DFT results

Crystal	Space group	Case	Theory	Energy relative to the unstrained cell [meV/atom]	Shear stress [GPa]
SnZnMgSe$_4$	I$\bar{4}$	applied [001]–[100] shear of +1.5%	PET-MAD-S 1.6 (machine-learned potential)	0.537	0.417